Computed values

Calculations on TiN (Fm-3m) with r2SCAN yield a Bader charge of Ti (on the site beside 6 N) of 1.82 e and a Bader charge of N (on the site beside 6 Ti) of -1.82 e.